With r2SCAN+rVV10, we obtain for C3N in Cmmm a reflectance dip wavelength of 470 nm and a reflectance R(λ_dip) of 15 %.